HSE06 run on 4H-SiC(1-100) with an overlayer of SiO2, O atom (bonded to 2 Si at 1.62 to 1.66 Å with an angle of 118°; bonded to the added Si; 1.6 Å into the amorphous SiO2 from the interface) at Si on C's site (charge +1; spin moment 1 μB; 0.3 Å into the amorphous SiO2 from the interface) in a stack (remark: one small model of the interface) finished: intrinsic-atomic-orbital (IAO) charge of O (ground state) = -0.86 e
LAK on r²SCAN geometries run on amorphous Ga-Zn oxide (Ga:Zn = 2:1), O atom (of a hydroxyl; neighbours Ga at 1.90 Å (which has 4 O), Ga at 1.93 Å (4 O); H at 1.000 Å; 1.0 Å from the defect) at interstitial H (charge +1; as a hydroxyl; nearest metals Ga at 2.4 Å, Zn at 2.5 Å, Ga at 2.5 Å, Ga at 2.6 Å and Zn at 3.3 Å) (remark: such values missed their lab check; a learned potential made the glass) finished: quadrupole coupling C_Q of ¹⁷O = 6.29 MHz, field-gradient asymmetry η = 0.49
harmonic transition-state theory on RPBE//rev-vdW-DF2 run on the reaction SiH3CH3* → SiH2CH3* + H* on Ru/Si-terminated CsCl-type RuSi(110) precovered with 8.2 CH3 per nm², 0.97 nm² cell (remark: the surface itself rearranges; the layer rearranges into a higher form than its reference, and a lower one may exist) finished: log10 of the backward rate constant in s⁻¹ (300 °C, per site at unit coverages) = 10.0, log10 of the reaction probability per collision from the gas (300 °C, if the layer doesn't block it) = -15.7
TASK run on an Al vacancy near the interface of Al2O3 on Al0.25Ga0.75N(0001), 0.8 Å into the Al0.25Ga0.75N from interface 1, the Ga face, (0001), of Al0.25Ga0.75N against Al2O3, at a site bonded to 3 N + 1 O (remark: one site in one model; the same calculation in HSE06 missed its lab check) finished: effective correlation energy U (charge -2) = 0.58 eV
HSE06-D3(BJ)//r²SCAN+rVV10 run on MnCl2(10-14) facet, reaction Mn(THF)* + THF(g) → Mn(THF)2* at a top Mn atom (originally bonded to 5 Cl), surface area of 1.58 nm² per cell (remark: not checked against measurements; a state may be metastable) finished: reaction energy of the ligand's uptake = -0.44 eV
PBEsol ΔSCF on r²SCAN+rVV10 geometries run on pristine TiN (100) facet, Cl atom (bonded to Ti of the surface) of the adsorbed product of the step TaCl5 → TaCl4* + Cl*, adsorbed at a surface density of 0.86 × 10¹⁴ per cm² (remark: not checked against measurements; the product may have lower forms) finished: core-level Cl 2p3/2 binding-energy shift (relative to Cl bonded to Ta in gaseous TaCl5, a mean over 5 such atoms, after adding the adsorbate-free surface's work function) = -5.17 eV
rev-vdW-DF2 run on AlH(acac) adsorbed on Al/Cu-terminated θ-CuAl2(101), acac: acetylacetonate finished: shortest bond from adsorbate Al to surface Cu = 2.41 Å, shortest bond from adsorbate Al to surface Al = 2.96 Å, shortest bond from adsorbate O to surface Al = 1.92 Å, shortest bond from adsorbate C to surface Al = 2.11 Å, longest C-C bond length within the adsorbate = 1.52 Å, longest Al-O bond length within the adsorbate = 1.86 Å
rev-vdW-DF2//r²SCAN+rVV10 run on CoSi2(111) (Si/Co/Si trilayer termination) + 8.2 Br/nm² (adsorbed on the bare surface), removal of one surface atom as SiBr4(g), surface area of 1.10 nm² per cell (remark: not checked against measurements; an upper bound) finished: removal energy (at the easiest site found, with any ligands taken from the surface) = 3.46 eV
LAK on r²SCAN geometries run on Ga-Zn-O in the amorphous phase (Ga:Zn at. ratio 5:1), Zn atom (bonded to 5 O at 1.99 to 2.09 Å), defect-free, melt-quenched sample 6 (remark: such values missed their lab check; a learned potential made the glass) finished: quadrupole coupling C_Q of ⁶⁷Zn = 17.3 MHz
r2SCAN run on In-Ga-O in the amorphous phase (In:Ga at. ratio 1:1), O atom (bonded to 2 In and 1 Ga; 2.84 Å from the defect) at an O vacancy (charge +2; the missing O was bonded to 2 In and 1 Ga; nearest metals In at 1.9 Å, In at 2.3 Å, Ga at 2.6 Å, Ga at 3.1 Å and In at 3.2 Å) (remark: not checked against measurements; a learned potential made the glass; without the cell's charged background, about 0.2 eV higher per unit of positive charge; with the core hole its sign may differ) finished: initial-state O 1s binding-energy shift (relative to its element's mean in the defect-free film) = -0.06 eV, initial-state O 1s binding-energy shift (relative to the same atom without the defect) = 0.26 eV
r²SCAN ΔSCF on r²SCAN+rVV10 geometries run on pristine GaN (10-10) facet, surface Ga atom (bonded to 3 N, and to O of the adsorbate; level with the adsorbate-free surface's top heavy atom; one of 2 alike) beside reacted HCOOH (split into CHO2 (on Ga) and H (on N)), adsorbed at a surface density of 1.01 × 10¹⁴ per cm² (remark: its lab check passed, but had no case like this; its calibration, in a metal, may not carry over; other products may be lower) finished: core-level Ga 2p3/2 binding energy (from the vacuum level of the adsorbate-free surface, calibrated to one measured line) = 1121.81 eV
transition-state theory on RPBE//r²SCAN+rVV10 run on β-Si3N4(0001) with 6.0 NH2 and 6.0 NH per nm², reaction Ta-N-H* + AlMe3 → Ta-N-AlMe2* + CH4 (next cycle's ligand exchange; following N-H* + TaCl5 → N-TaCl4* + HCl and then N-TaCl4* + NH3 → N-TaCl3(NH2)* + HCl and then N-TaCl3(NH2)* + NH3 → N-TaCl2(NH2)2* + HCl and then N-TaCl2(NH2)2* + NH3 → N-TaCl(NH2)3* + HCl and then N-TaCl(NH2)3* + NH3 → N-Ta(NH2)4* + HCl; the grafted Ta is bonded to one NH of the surface), 1.50 nm² cell (remark: r2SCAN+rVV10 missed its lab check on barriers) finished: log10 of the rate of crossing the barrier in s⁻¹ (from the gas at 1 Torr, per free site, 300 °C) = -7.3, log10 of the rate of crossing the barrier in s⁻¹ (from the gas at 1 Torr, per free site, 400 °C) = -6.4
r2SCAN run on amorphous multicomponent oxide with In, Ga and Zn cations in a mole ratio of 5:1:6, O atom (bonded to 2 In and 2 Zn; 3.41 Å from the defect) at an O vacancy (charge +2; the missing O was bonded to 1 In and 2 Zn; nearest metals In at 2.2 Å, Zn at 2.7 Å, Zn at 2.8 Å, Zn at 2.8 Å and Zn at 3.0 Å) (remark: such values missed their lab check; a learned potential made the glass; includes a lasting rearrangement of the glass) finished: quadrupole coupling C_Q of ¹⁷O = -3.51 MHz, field-gradient asymmetry η = 0.60
r²SCAN+rVV10 run on diamond(111), with one H on each top C atom, etch step (*C)2CH2 → the surface without it + CH2(g) (CH2 leaving; once the site has reacted with 1 H2), 0.88 nm² cell finished: C-C distance at the transition state (a bond that the reaction breaks, shorter of two) = 2.51 Å, C-C distance at the transition state (a bond that the reaction breaks, longer of two) = 2.86 Å, lower bound on the transition state's imaginary frequency = 208 cm-1
B3LYP-D4/C-PCM run on intermediate in the aqueous cleavage of the W-N bond of WO2(OH)-NHWO2OH (a cluster model of the oxidised surface of a nitride of W) by HF2⁻, 3 further explicit waters, etchant at 1 mol/L, a path on which the metal first binds the new group; at this point: with the bond whole and a new group other than water on the metal finished: W-N distance (bond to the leaving group) = 2.200 Å, W-F distance (new bond) = 2.009 Å, angle between the new bond and the bond to the leaving group = 78 degrees
r²SCAN+rVV10 run on OH on clean monoclinic WO3(001), non-dissociative adsorption, θ = 0.92 nm⁻² finished: deformation energy of the surface = 0.31 eV, deformation energy of the adsorbate = 0.01 eV, interaction energy of the deformed adsorbate and surface = -1.39 eV, nonlocal dispersion term of the adsorption energy = -0.16 eV, zero-point energy change on adsorption = 0.12 eV, highest harmonic wavenumber of the adsorbate = 3385 cm-1
HISS run on beta-Ga2O3, pair made of a Ga monovacancy and a Zr dopant on a Ga site, on two Ga sites with 4 and 6 O neighbours (mean bond lengths 1.84 and 2.00 Å, respectively), total moment 1 μB at q = -1 and 0 μB at q = -2, metastable geometry at q = -1 and -2 (remark: one charge is never the lowest (negative U)) finished: mass-weighted displacement ΔQ between the charge states (-1/-2) = 2.51 amu^½ Å, largest displacement of an atom between the charge states (-1/-2) = 0.18 Å
r²SCAN on HSE06 geometries run on rutile SnO2 [P4_2/mnm], pair made of a Zn dopant on a Sn site and a N dopant on an O site, charge -2, spin 1/2, about C2v symmetry, nucleus: N with 1 Zn at 2.06 Å and 2 Sn at 2.08 Å, part of the defect and with the most spin (remark: in a test radical the isotropic part was over 25% off the all-electron value) finished: isotropic ¹⁴N hyperfine coupling a = 55.6 MHz, axial ¹⁴N hyperfine coupling b (A∥ = a + 2b) = 41.3 MHz
HSE06 run on wurtzite ZnO, Pd dopant on a Zn site, charge +2, spin 1, about C3v symmetry, nucleus: O with 1 Pd at 2.01 Å and 3 Zn at 2.05 Å, 2.01 Å from the atom with the most spin finished: isotropic ¹⁷O hyperfine coupling a = -2.33 MHz, axial ¹⁷O hyperfine coupling b (A∥ = a + 2b) = 2.45 MHz, quadrupole coupling eQVzz/h of ¹⁷O = -5.83 MHz, field-gradient asymmetry η = 0.00, net spin on the atom (in its Voronoi cell) = 0.001 electrons, net p spin on the atom (in its PAW sphere) = 0.001 electrons
RPBE//rev-vdW-DF2 run on adsorbed SiF on tetragonal WSi2(112) (Si termination, 12.1 O/nm² preadsorbed), in-plane cell area 1.24 nm² (remark: the same calculation in rev-vdW-DF2 missed its lab check on clean surfaces; the surface itself rearranges; the layer rearranges into a higher form than its reference, and a lower one may exist; an adsorbed state may be short-lived; may include a further rebuilding of the surface) finished: formation energy (against HF(g), SiH4(g) and H2(g)) = -0.21 eV, change in adsorption energy from the clean surface (positive if weaker) = 0.65 eV
r²SCAN+rVV10 run on 5-coordinate surface site on α-AlF3(01-12), ligand transfer F* + Zn(C2H5)2 → C2H5* + ZnF(C2H5), which hands C2H5 to a top Al atom (originally bonded to 5 F), surface area of 1.92 nm² per cell (remark: not checked against measurements; the product has a lower form) finished: reaction energy (from the separated reactants to the separated products) = 1.75 eV, desorption energy of the gaseous product = 2.55 eV
harmonic transition-state theory on r²SCAN+rVV10//rev-vdW-DF2 run on Al(C2H5)I(ads) → AlI(ads) + C2H5(ads) on η2-phase CuAl(001), Al/Cu-terminated, Miller indices referred to axes b < c < a (remark: the same calculation in rev-vdW-DF2 missed its lab check on barriers) finished: log10 of the forward rate constant in s⁻¹ (200 °C) = 4.9, log10 of the forward rate constant in s⁻¹ (300 °C) = 6.1, log10 of the forward rate constant in s⁻¹ (400 °C) = 7.0, log10 of the backward rate constant in s⁻¹ (300 °C, per site at unit coverages) = 6.0
r²SCAN+rVV10//rev-vdW-DF2 run on reaction ZrCl4(g) + 2 SiH3CH3(g) → ZrSi2(s) + 2 CH4(g) + 4 HCl(g) (remark: this method missed its lab check, putting depositions too far uphill) finished: electronic reaction energy = 2.88 eV, reaction free energy with each gas at 1 bar (200 °C) = 1.40 eV, reaction free energy with each gas at 1 bar (300 °C) = 1.09 eV, reaction free energy with each gas at 1 bar (400 °C) = 0.77 eV
ωB97M-V/SMD//B3LYP-D4 run on Zr–O bond cleavage in Zr(OH)3-OZr(OH)3 (a cluster model of ZrO2) by OH⁻ in aqueous solution, hydrolysis reaction, 2 additional explicit waters, etchant concentration 1 mol/L (remark: this method missed its lab check; the metal has fewer neighbors than in many solids, so may react far more easily than its film; the metal may hold too few waters; ωB97M-V's barriers on metals are below measured ones; forms with a further bridge, which can be much lower, were left out) finished: gas-phase electronic part of the Gibbs energy barrier at 25 °C = 49.8 kJ/mol, continuum solvation part of the Gibbs energy barrier at 25 °C = -8.8 kJ/mol, zero-point part of the Gibbs energy barrier at 25 °C = 2.8 kJ/mol, thermal enthalpy part of the Gibbs energy barrier at 25 °C = -4.0 kJ/mol, entropic (-TΔS) part of the Gibbs energy barrier at 25 °C = 7.8 kJ/mol